| Crystal | Method | Result |
|---|---|---|
| calcium disilicide/O-terminated diamond(111) Schottky contact | r²SCAN | interface energy per unit area -4.95 J m-2 |
| iridium(001)–calcium titanate (001) interface | r2SCAN+rVV10 with HSE06 band edges | n-type Schottky barrier height 0.63 eV |